DFT results

r2SCAN predicts that an O atom (neighbours Ga at 1.93 Å (which has 4 O), Ga at 1.96 Å (4 O), Ga at 1.97 Å (4 O), Ga at 2.13 Å (5 O); 2.21 Å from the defect) at an O vacancy (charge +2; the missing O was bonded to 2 Ga and 1 Zn; nearest metals Ga at 1.8 Å, Zn at 2.0 Å, Ga at 2.1 Å, Ga at 3.3 Å and Ga at 3.7 Å) in InGaZnO4 (amorphous, low density, 5.53 g/cm³) (remark: not checked against measurements; a learned potential made the glass; without the cell's charged background, about 0.2 eV higher per unit of positive charge; with the core hole its sign may differ) has an initial-state O 1s binding-energy shift (relative to its element's mean in the defect-free film) of 1.44 eV and an initial-state O 1s binding-energy shift (relative to the same atom without the defect) of 1.04 eV.